First-principles data

According to r2SCAN meta-GGA, an In atom (with a share of the trapped electrons; neighbours O at 2.07, 2.12, 2.17 and 2.50 Å; nearest metal In at 2.89 Å; 1.9 Å from the defect) at an O vacancy with one H 3.3 Å away (charge -1; as H on metal; the missing O was bonded to 3 In; the metals nearest to the vacant site are In at 1.4 Å, In at 1.9 Å, In at 2.3 Å, In at 3.1 Å and In at 3.8 Å) in amorphous In2O3 (remark: such values missed their lab check, which had only other elements; a learned potential made the glass; metals trap two of the electrons, and in HSE06 such forms are almost never as stable as charge +1; the sign means little, as η is near 1) has a ¹¹⁵In NQCC (C_Q) of -157 MHz and an electric field gradient asymmetry parameter of 0.97.
According to HSE06 on r2SCAN geometries, an In atom (bonded to 6 O; to 7 O without the defect; 3.69 Å from the defect) at an O vacancy holding one H (charge +1; as H on metal; the missing O was bonded to 1 In and 2 Zn; nearest metals Zn at 1.8 Å, Zn at 1.9 Å, In at 2.0 Å, In at 3.2 Å and In at 3.7 Å) in In-Zn-O in the amorphous phase (In:Zn at. ratio 5:1) (remark: such values missed their lab check, which had only other elements; a learned potential made the glass; the sign means little, as η is near 1) has a ¹¹⁵In NQCC (C_Q) of -257 MHz.
At the r2SCAN meta-GGA level, an In atom (bonded to 6 O; 3.78 Å from the defect) at an O vacancy (charge +2; the missing O was bonded to 3 In; nearest metals In at 1.8 Å, In at 2.1 Å, In at 2.5 Å, In at 3.3 Å and Ga at 3.3 Å) in In-Ga-O in the amorphous phase (In:Ga at. ratio 2:1) (remark: such values missed their lab check, which had only other elements; a learned potential made the glass; includes a lasting rearrangement of the glass; the sign means little, as η is near 1) shows a ¹¹⁵In NQCC (C_Q) of -112 MHz and an electric field gradient asymmetry parameter of 0.98.
According to r2SCAN meta-GGA, an In atom (bonded to 6 O; 2.66 Å from the defect) at interstitial H (charge -1; as a hydroxyl; nearest metals Ga at 2.4 Å, In at 2.4 Å, In at 2.5 Å, In at 2.7 Å and In at 3.5 Å) in In-Ga-O in the amorphous phase (In:Ga at. ratio 3:1) (remark: such values missed their lab check, which had only other elements; a learned potential made the glass; metals trap two of the electrons, and in HSE06 such forms are almost never as stable as charge +1; includes a lasting rearrangement of the glass) has a ¹¹⁵In NQCC (C_Q) of 204 MHz and an electric field gradient asymmetry parameter of 0.29.
At the LAK on r2SCAN geometries level, an In atom (bonded to 6 O; 3.71 Å from the defect) at an O vacancy with one H 3.5 Å away (charge -1; as H on metal; the missing O was bonded to 3 In and 1 Zn; the metals nearest to the vacant site are In at 1.9 Å, In at 2.2 Å, In at 2.2 Å, In at 2.4 Å and Zn at 2.9 Å) in amorphous oxide with a metal composition of In:Ga:Zn = 4:2:3 (remark: such values missed their lab check, which had only other elements; a learned potential made the glass; it may ionize in a larger cell; metals trap two of the electrons, and in HSE06 such forms are almost never as stable as charge +1) shows a ¹¹⁵In NQCC (C_Q) of 62 MHz.
At the HSE06 on r2SCAN geometries level, an In atom (bonded to 6 O; 2.63 Å from the defect) at interstitial H (charge +1; as a hydroxyl; nearest metals Ga at 2.3 Å, In at 2.4 Å, In at 2.6 Å, Ga at 2.7 Å and In at 2.9 Å) in In-Ga-O in the amorphous phase (In:Ga at. ratio 1:2) (remark: such values missed their lab check, which had only other elements; a learned potential made the glass) shows a ¹¹⁵In NQCC (C_Q) of -149 MHz.
According to r2SCAN with semicore states, an In atom (bonded to 5 O at 2.04 to 2.22 Å) in amorphous oxide with a metal composition of In:Ga:Zn = 2:1:2 (quenched sample no. 5, free of defects) (remark: such values missed their lab check, which had only other elements; a learned potential made the glass) has a ¹¹⁵In NQCC (C_Q) of 129 MHz.
At the r2SCAN with semicore states level, an In atom (bonded to 5 O at 2.09 to 2.38 Å) in amorphous In-Ga-Zn oxide (In:Ga:Zn = 3:2:1) (defect-free, quenched sample 4) (remark: such values missed their lab check, which had only other elements; a learned potential made the glass) shows a ¹¹⁵In NQCC (C_Q) of 237 MHz.